FeCo2Pt3 [C2/m] by EAM (force field) → average volume per atom 12.9 Å³/atom
InGaAl₂P₄ [Pm] by PET-OMat-S+D3(BJ) (machine-learned potential) → average volume per atom 21.4 Å³/atom